First-principles data

PET-OMat-S (machine-learned potential) run on Mg3Nb6O11 in P-3m1, +1.5% biaxial strain in the (10-10) plane, other dimensions held finished: energy relative to the unstrained cell = 6.769 meV/atom, mean in-plane stress, positive in tension = 5.731 GPa
r²SCAN run on EuZnSbF in P4/nmm, +1.5% shear strain between [001] and [100] finished: magnetic moment = 1.7 μB/atom
SevenNet-0 (machine-learned potential) run on Ga2AsSb in Fdd2, I-4 order finished: energy relative to the I-42d order = 0.000 meV/atom
PBEsol+D3(BJ) run on Cu3ClI2 in Imm2 finished: electron effective mass = 0.19 m_e